r2SCAN+rVV10 predicts that InCdLiBr4 [P21/m] has an average Bader volume per Li atom of 3.7 Å3, an average Bader volume per Cd atom of 19.1 Å3, an average Bader volume per In atom of 31.0 Å3 and an average Bader volume per Br atom of 37.1 Å3. r2SCAN+rVV10 gives MgPbRb2Br6 [P21/c] a cell volume per atom of 33.2 A^3/atom.